Within r²SCAN+rVV10, CO2 adsorbed on chlorinated monoclinic HfO2(-111), with 2.3 terminal Cl and 6.9 bridging Cl per nm² (coverage 0.76 per nm², intact) is found to have a shortest nonbonded distance from adsorbate C to surface Cl of 3.25 Å and a largest change in C-O bond length on adsorption of 0.003 Å.
Within r²SCAN+rVV10, pyridine adsorbed on Si(111), with one Cl on each top Si atom (coverage 0.87 × 10¹⁴ cm⁻², molecular state) is found to have a shortest nonbonded distance from adsorbate C to surface Cl of 3.36 Å.